We ran r2SCAN on tetragonal FePtAu in P4mm, tetragonal and found that its net magnetic moment is 0.00 μB/atom.